Zr2V3Ir (space group P63/mmc)
functional: r²SCAN
volume: 16 Å³/atom

Re<sub>3</sub>N<sub>3</sub>F<sub>14</sub> (space group No. 1)
functional: r²SCAN
volume: 14 Å³/atom

β-PrZnPO
functional: GGA-PBE
volume: 18 Å³/atom

LaNi<sub>3</sub>Mn<sub>4</sub>O<sub>12</sub> (space group No. 1)
functional: r²SCAN
volume: 11 Å³/atom